{"formula": "α-quartz SiO2(10-10) with 7.6 vicinal silanols per nm²", "case": "band of the Si-O stretch of OH bonded to Si (one mode per cell) at the reacting site before the step O-H* + SiMe3(NMe2) → O-SiMe3* + HNMe2, 1.3 nm² cell", "xc": "r2SCAN+rVV10", "remark": "such values missed their lab check in r2SCAN+rVV10; less sure, as it couples to atoms that were held", "harmonic frequency [cm^-1]": 908, "vibrational wavenumber in the harmonic approximation with hydrogen exchanged for deuterium [cm^-1]": 904}